Computed values

Formula	Case	Theory	Remark	Result
free-standing ZrO2 slab (parent phase: polar orthorhombic Pca21, orientation: (001), cation layers: 6)	polar axis c, with 1 × (O²⁻ added on the positive face and O²⁻ taken off on the negative face) per 27 Å² cell, faces named by its polarization as cut	HSE06 on r²SCAN+rVV10 geometries	not checked against measurements; the film left that phase as it relaxed, and what it became depends on the search	excess energy per surface area (mean of both faces, relative to the crystal) 1.276 J/m²; energy relative to the bulk monoclinic (P21/c) phase 416.9 meV per cation; vacuum level at the polarization's positive face minus that at its negative face 0.00 eV
a free-standing (101) film of 8 cation layers cut from polar orthorhombic (Pca21) Hf0.5Zr0.5O2	polar axis c, Hf and Zr in alternate planes, with 3 × (O replaced by NH) on each face per 37 Å² cell	one-shot HSE06 on r²SCAN+rVV10 orbitals and geometries	not checked against measurements; includes the effect of the field from its faces' net charge; it may have no barrier to the lower form; only metastable	excess energy per surface area (mean of both faces, relative to the crystal and free NH3 and H2O at 0 K) 2.930 J/m²